First-principles data

DFT (r2SCAN) predicts that Ca7Tl3N2 (Cmmm, no. 65) has an electric field gradient (EFG) Vzz at nitrogen nuclei of -0.25 ×10²¹ V/m², an asymmetry parameter η of the N EFG tensor of 0.92, a N quadrupolar coupling magnitude of 0.125 MHz and a max. NQR freq. (N) of 0.122 MHz.